DFT results

Calculations on an O atom (bonded to 2 In and 1 Ga; 3.23 Å from the defect) at interstitial H (charge -1; as H on metal; nearest metals In at 1.9 Å, In at 2.2 Å, Ga at 2.8 Å, Zn at 2.9 Å and In at 2.9 Å) in non-crystalline In–Ga–Zn oxide with [In]:[Ga]:[Zn] = 3:1:1 with LAK on r2SCAN geometries (remark: such values missed their lab check; a learned potential made the glass; usually not the lowest form at this charge) yield a nuclear quadrupole coupling constant C_Q of ¹⁷O of -5.00 MHz.

With LAK on r2SCAN geometries, we obtain for an O atom (bonded to 1 Ga and 2 Zn; 3.29 Å from the defect) at interstitial H (charge +1; as a hydroxyl; nearest metals Zn at 2.5 Å, Zn at 2.5 Å, Ga at 2.7 Å, Zn at 2.9 Å and Zn at 3.3 Å) in amorphous GaZnO_x (Ga/Zn = 1/5) (remark: such values missed their lab check; a learned potential made the glass) a nuclear quadrupole coupling constant C_Q of ¹⁷O of 5.05 MHz.

With LAK on r2SCAN geometries, we obtain for an O atom (bonded to 3 Ga at 1.82 to 2.19 Å) in amorphous-phase Ga2O3 (defect-free, quenched sample 6) (remark: such values missed their lab check; a learned potential made the glass; the sign means little, as η is near 1) a nuclear quadrupole coupling constant C_Q of ¹⁷O of 4.40 MHz.

Calculations on an O atom (bonded to 2 Ga and 1 Zn; 2.48 Å from the defect) at an O vacancy (charge +2; the missing O was bonded to 2 Ga and 1 Zn; nearest metals Ga at 1.6 Å, Ga at 2.4 Å, Zn at 2.7 Å, Ga at 3.0 Å and Ga at 3.5 Å) in non-crystalline In–Ga–Zn oxide with [In]:[Ga]:[Zn] = 1:4:1 with LAK on r2SCAN geometries (remark: such values missed their lab check; a learned potential made the glass; includes a lasting rearrangement of the glass) yield a nuclear quadrupole coupling constant C_Q of ¹⁷O of 6.07 MHz.

With LAK on r2SCAN geometries, we obtain for an O atom (bonded to 2 In, 1 Ga and 1 Zn; 3.28 Å from the defect) at two interstitial H from a split H2 (charge 0; as one H on metal and a hydroxyl; the metals nearest to either H are Zn at 1.6 Å, Ga at 2.5 Å, Zn at 2.5 Å, Ga at 3.2 Å and In at 3.7 Å) in low-density amorphous InGaZnO4 (4.75 g/cm³) (remark: such values missed their lab check; a learned potential made the glass) a nuclear quadrupole coupling constant C_Q of ¹⁷O of -3.40 MHz.

With LAK on r2SCAN geometries, we obtain for an O atom (bonded to 3 In and 1 Zn; 2.80 Å from the defect) at an O vacancy holding one H (charge -1; as H on metal; the missing O was bonded to 3 In and 1 Zn; nearest metals In at 2.0 Å, In at 2.0 Å, Zn at 2.3 Å, In at 2.5 Å and In at 3.7 Å) in non-crystalline In–Ga–Zn oxide with [In]:[Ga]:[Zn] = 5:1:3 (remark: such values missed their lab check; a learned potential made the glass; it may ionize in a larger cell; metals trap two of the electrons, and in HSE06 such forms are almost never as stable as charge +1) a nuclear quadrupole coupling constant C_Q of ¹⁷O of 2.80 MHz.

Calculations on an O atom (bonded to 1 Ga and 2 Zn; 3.93 Å from the defect) at interstitial H (charge -1; as H on metal; nearest metals Ga at 1.6 Å, Zn at 2.1 Å, Zn at 2.8 Å, Ga at 2.9 Å and Zn at 3.5 Å) in amorphous GaZnO_x (Ga/Zn = 2/1) with HSE06 on r2SCAN geometries (remark: such values missed their lab check; a learned potential made the glass; usually not the lowest form at this charge; includes a lasting rearrangement of the glass) yield a nuclear quadrupole coupling constant C_Q of ¹⁷O of 5.57 MHz.

Calculations on an O atom (bonded to 1 In, 2 Ga and 1 Zn at 1.87 to 2.57 Å) in non-crystalline In–Ga–Zn oxide with [In]:[Ga]:[Zn] = 3:2:1 (defect-free, quenched sample 8) with LAK on r2SCAN geometries (remark: such values missed their lab check; a learned potential made the glass) yield a nuclear quadrupole coupling constant C_Q of ¹⁷O of 2.63 MHz.